HISS gives C4H5N3Se (space group P-1) (at 4.5 GPa) a calculated min. direct gap of 4.546 eV.
rVV10 gives α-tetrathiafulvalene (C6H4S4) (space group P2_1/c) (under biaxial strain of +1% in the (001) plane) a calculated min. direct gap of 1.284 eV.